Simulation summary

W(110) surface covered by half a monolayer of oxygen on triply coordinated sites in a (2×1) pattern, reaction Hf(NMe2)4 → C8H23HfN4* + H* (by C-H scission, on the surface's metal atoms; Hf(NMe2)4 = tetrakis(dimethylamido)hafnium) at a full inhibitor layer of butanethiol (bound by BuSH → C4H9S* + ½ H2; 5.3 per nm²), less one molecule per cell,, 1.70 nm² cell by optB88-vdW//r2SCAN+rVV10 (remark: not checked against measurements; the reference layer relaxed to a lower form) => transition-state energy (relative to the separated reactants) 1.13 eV, activation barrier (from the adsorbed state) 1.97 eV, shift of the transition-state energy by the inhibitor (inhibited less uninhibited surface, each at its best site) 3.30 eV
bare Mo(110) versus aminated monoclinic HfO2(001), with 3.8 bridging NH2 and 3.8 bridging OH per nm², initial uptake of MoF6 with no inhibitor, precursor at 10 Pa by transition-state theory on optB88-vdW//r2SCAN+rVV10 (no better than guessing on published processes) (remark: r2SCAN+rVV10 missed its lab check on sticking probabilities; first steps on ideal surfaces, not a film's selectivity; the limits are for a further step that takes 1 s or no time; the slab has a lower form; this approach missed its lab check on selectivity; uptake on Mo(110) may be too high) => lower limit of log10 of the uptake rate on Mo(110) over that on nitrided HfO2 (400 °C) 0.1, lower limit of log10 of the uptake rate on Mo(110) over that on nitrided HfO2 (550 °C) 0.4, upper limit of log10 of the uptake rate on Mo(110) over that on nitrided HfO2 (400 °C) 2.1, upper limit of log10 of the uptake rate on Mo(110) over that on nitrided HfO2 (550 °C) 2.4
amorphous SiO2 surface with an OH density of 4.1 nm⁻², reaction O-H* + Hf(NMe2)4 → O-Hf(NMe2)3* + HNMe2 (Hf(NMe2)4 = tetrakis(dimethylamido)hafnium) at a full inhibitor layer of octylphosphonic acid (bound by OctPO3H2 + OH* → PC8H18O3* + H2O; 4.1 per nm²), less one molecule per cell,, 1.45 nm² cell by r2SCAN+rVV10 (remark: an unconfirmed saddle; one patch of a glass that a learned potential made; the reference layer relaxed to a lower form; the slab has a lower form) => reacting H-N distance at the transition state 1.37 Å, reacting Hf-O distance at the transition state 3.26 Å, reacting O-H distance at the transition state 1.16 Å, reacting Hf-N distance at the transition state 2.19 Å
Ru(0001) (clean surface), reaction HfCp(NMe2)3 → Hf(C5H5)(NMe2)2* + NMe2* (HfCp(NMe2)3 = (cyclopentadienyl)tris(dimethylamido)hafnium) at a full inhibitor layer of octylphosphonic acid (bound by OctPO3H2 → PC8H18O3* + ½ H2; 5.7 per nm²), 1.57 nm² cell, gas at 10 Pa by transition-state theory on rev-vdW-DF2//r2SCAN+rVV10 (remark: not checked against measurements; a surface atom is drawn up, over an unknown barrier; from a constrained structure, not a true saddle; the final products' energy is unknown; with estimated vibrations) => log10 of the net rate per site in s⁻¹, ignoring competing reactions (150 °C) -125.2, log10 of the net rate per site in s⁻¹, ignoring competing reactions (250 °C) -102.6, log10 of the net rate per site in s⁻¹, ignoring competing reactions (350 °C) -87.3
bare TiN(100), reaction MoCl5 → MoCl4* + Cl* at a full inhibitor layer of phenylphosphonic acid (bound by PhPO3H2 → PC6H6O3* + ½ H2; 4.5 per nm²), 1.78 nm² cell by r2SCAN+rVV10 => reacting Mo-Cl distance at the transition state 3.08 Å, reacting Cl-Ti distance at the transition state 2.42 Å
Pt(111) (clean surface), reaction C4H10O3P* + H2O → BuPO3H2 + OH* at a full inhibitor layer of butylphosphonic acid (bound by BuPO3H2 → PC4H10O3* + ½ H2; 4.8 per nm²), 1.67 nm² cell by r2SCAN+rVV10 (remark: this method missed its lab check on layers' densities and losses; a higher saddle may lie on the way) => activation barrier (from the adsorbed state) 1.52 eV, transition-state energy (relative to the separated reactants) 1.12 eV
Cu(111) (clean surface), reaction [C6H12BO2]* + HfCl4 → Cl* + [C6H12BO2]HfCl3* at a full inhibitor layer of pinacolborane (bound by HBpin → BC6H12O2* + ½ H2; 2.7 per nm²), 1.48 nm² cell, gas at 10 Pa by transition-state theory on r2SCAN+rVV10 (remark: not checked against measurements; from a constrained structure, not a true saddle; the product can fall back, so it assumes a further step that takes 1 s; the top may be a constrained point on the way into the layer; with estimated vibrations) => log10 of the net rate per site in s⁻¹, ignoring competing reactions (150 °C) -14.5, log10 of the net rate per site in s⁻¹, ignoring competing reactions (250 °C) -12.9, log10 of the net rate per site in s⁻¹, ignoring competing reactions (350 °C) -12.9
Ir(111) (clean surface), reaction Ru(tmm)(CO)3 → C7H5O3Ru* + H* (by C-H scission; Ru(tmm)(CO)3 = tricarbonyl(trimethylenemethane)ruthenium) at a full inhibitor layer of aniline (bound by aniline → aniline*; 1.3 per nm²), 1.59 nm² cell by r2SCAN+rVV10 (remark: not checked against measurements; other bonds change too) => transition-state energy (relative to the separated reactants) -3.10 eV, shift of the transition-state energy by the inhibitor (inhibited less uninhibited surface, each at its best site) -0.12 eV, reaction energy (from the separated reactants to the adsorbed products) -3.64 eV